{"compound": "SrCu2O3", "space_group": "Pmmn", "system": "(100) surface, 5.9 Å film", "method": "AM05", "remark": "doubtful: it includes the strain energy of another functional's geometry", "surface energy [J m⁻²]": 1.0}